Ga2In2BAs5 [Cm, no. 8], N_As defect (site 2 of 5), 1 in 15 by HSE06 -> calculated max. energy gap near EF 0.518 eV, calculated HOMO-LUMO energy gap ΔEHL 0.518 eV
AgAlS2 [P3m1], Nb substituting for Ag, 1 in 9 by r2SCAN+rVV10 (remark: doubtful: it includes the strain energy of another functional's geometry) -> ΔE_sub 1.7 eV
Pd3Sb2(010) [Ibam, no. 72], 21.7 Å film by MACE-MPA-0 (machine-learned potential) -> surface energy 0.4 J m⁻²
Hg2CdSeTe2(100) [Imm2, no. 44], 9.0 Å film by HISS+SOC -> VBM depth below vacuum 5.7 eV